First-principles data

Compound & Symmetry & Case & Method & Remark & Result \\
\hline
GaAs & - & Li–Zn defect pair (Li_i–Zn_Ga), charge 0 & DFT-r2SCAN & such values missed their lab check; one k-point can split like atoms by about 0.3 eV & initial-state As 3d binding-energy shift from the perfect crystal (mean over 2 atoms 2.0 Å from the defect's centre) -0.15 eV; initial-state As 3d binding-energy shift from the perfect crystal (mean over 2 atoms 3.4 Å from the defect's centre) -0.33 eV; initial-state As 3d binding-energy shift from the perfect crystal (mean over 2 atoms 3.5 Å from the defect's centre) 0.14 eV \\
CuAu-I ordered InGaAs2 & P-4m2 & Te on As's site next to a vacancy of Ga, In and Ga in alternate (001) planes (the real alloy is mostly random), charge -2 & DFT-r2SCAN & such values missed their lab check; one k-point can split like atoms by about 0.3 eV & initial-state As 3d binding-energy shift from the perfect crystal (mean over 2 atoms 2.8 Å from the defect's centre) -0.98 eV; initial-state As 3d binding-energy shift from the perfect crystal (one atom 2.9 Å from the defect's centre) -0.94 eV; initial-state As 3d binding-energy shift from the perfect crystal (mean over 2 atoms 4.3 Å from the defect's centre) -0.35 eV \\